DFT results

| crystal | symmetry | system | theory | remark | result |
|---|---|---|---|---|---|
| Fe5Co2Pt | I-4m2, #119 | - | MN15-L | doubtful: the cells may differ in a second way, such as a distortion that only some of them made, so their differences needn't come from the stated change | density of states within about 0.2 eV of the Fermi level 0.624 states/eV per atom; spin polarisation near the Fermi level -61.54 %; largest spin moment on one atom 3.064 μB |
| MoFeIr2 | P4/mmm | +1.2% uniaxial strain along [001] | optB86b-vdW | - | density of states within about 0.2 eV of the Fermi level 0.756 states/eV per atom; mean Fermi velocity 3.984 10⁵ m/s; energy relative to the unstrained cell 2.436 meV/atom; uniaxial stress, positive in tension 4.867 GPa |
| AlMoN2 | Pmma, #51 | cell parameters taken from VMoN2 | LDA | - | density of states within about 0.2 eV of the Fermi level 0.394 states/eV per atom |
| Sn6CO2 | P-31m, #162 | - | r2SCAN+rVV10 | - | density of states within about 0.2 eV of the Fermi level 0.335 states/eV per atom |
| Zr6Ge2N | P-31m | - | HISS | - | density of states within about 0.2 eV of the Fermi level 0.537 states/eV per atom |
| In2Au2Sn | P3m1, #156 | - | HSE06 | doubtful | density of states within about 0.2 eV of the Fermi level 0.344 states/eV per atom |
| IrAu5 | Cmmm, #65 | - | BLYP | - | density of states within about 0.2 eV of the Fermi level 0.603 states/eV per atom |
| SrIr2P2 | I4/mmm, #139 | +1.5% axial strain in the [110] direction | optB88-vdW | - | density of states within about 0.2 eV of the Fermi level 0.405 states/eV per atom |
| Hf3In5 | Pmmm, #47 | - | r²SCAN | - | density of states within about 0.2 eV of the Fermi level 0.439 states/eV per atom |
| Ni4PtAl5 | P4/mmm, #123 | - | LDA (VWN) | - | density of states within about 0.2 eV of the Fermi level 0.401 states/eV per atom |
| Ni2In-type MnFeGe | P63/mmc | - | BEEF-vdW | - | density of states within about 0.2 eV of the Fermi level 1.260 states/eV per atom; spin polarisation near the Fermi level -53.46 %; largest spin moment on one atom 2.835 μB |
| Ti2MnPt2CuIn2 | P-4m2 | - | PBEsol | - | density of states within about 0.2 eV of the Fermi level 0.789 states/eV per atom; spin polarisation near the Fermi level -16.21 %; shear modulus (Hill average) 30.50 GPa; Young's modulus (Hill average) 84.41 GPa; elastic constant C11 202.4 GPa; elastic constant C12 41.01 GPa |
| Hf2NbMo3 | R-3m | -2% biaxial strain in the (0001) plane | PBEsol | - | density of states within about 0.2 eV of the Fermi level 0.599 states/eV per atom; energy relative to the unstrained cell 15.66 meV/atom; mean in-plane stress, positive in tension -6.885 GPa |
| Fe2Pd3Pt2Ni | Amm2, #38 | - | PBEsol | - | density of states within about 0.2 eV of the Fermi level 1.053 states/eV per atom; spin polarisation near the Fermi level -38.49 %; largest spin moment on one atom 2.921 μB |
| fluorite-type PtAl2 | - | -1% axial strain in the [111] direction | HSE06 | - | density of states within about 0.2 eV of the Fermi level 0.322 states/eV per atom; mean Fermi velocity 12.18 10⁵ m/s; energy relative to the unstrained cell 0.817 meV/atom; uniaxial stress, positive in tension -0.727 GPa |
| ZrCoNiZn | F222, #22 | ε_biax = +3% in the (110) plane, all other strains zero | PBEsol | doubtful: it relaxed to a cell whose proportions differ from the given one's by over 8% | density of states within about 0.2 eV of the Fermi level 0.783 states/eV per atom; mean Fermi velocity 3.140 10⁵ m/s; energy relative to the unstrained cell 23.58 meV/atom; mean in-plane stress, positive in tension 9.103 GPa |
| Ti2TaV3C4 | P-3m1, #164 | 4 GPa | r²SCAN | - | density of states within about 0.2 eV of the Fermi level 0.445 states/eV per atom; spin polarisation near the Fermi level 18.28 %; largest spin moment on one atom 0.822 μB |
| KTiTe2 | R3m | - | r2SCAN+SOC | - | density of states within about 0.2 eV of the Fermi level 0.449 states/eV per atom; largest spin moment on one atom 0.937 μB; largest orbital moment on one atom, in size 0.020 μB |
| WHfS2Se2 | P3m1, #156 | - | SCAN | - | density of states within about 0.2 eV of the Fermi level 0.265 states/eV per atom |
| Zr2ScRh3 | Immm, #71 | cell parameters taken from Zr2TiRh3 | PBEsol | - | density of states within about 0.2 eV of the Fermi level 0.604 states/eV per atom |
| Mo | Pm-3n | - | PBEsol | - | density of states within about 0.2 eV of the Fermi level 0.627 states/eV per atom |
| CsCl-type PbTe | - | 1.5 GPa | BEEF-vdW | - | density of states within about 0.2 eV of the Fermi level 0.610 states/eV per atom; mean Fermi velocity 5.742 10⁵ m/s |
| Mg2HfPb | P4/mmm, #123 | - | MS0 | - | density of states within about 0.2 eV of the Fermi level 0.445 states/eV per atom; mean Fermi velocity 6.197 10⁵ m/s |
| La2Ir3CuGa4 | P-4m2 | -1% biaxial strain in the (110) plane | optB88-vdW | - | density of states within about 0.2 eV of the Fermi level 0.717 states/eV per atom |